r²SCAN+rVV10 run on initially bare amorphous HfO2, after adsorbing 2.5 HCl per nm², 1.20 nm² cell (remark: a rebuilt layer, which a real surface needn't reach; one patch of a glass that a learned potential made) finished: ΔV_vac relative to the unmodified surface, referenced to the bulk-like potential in the slab interior = -0.04 eV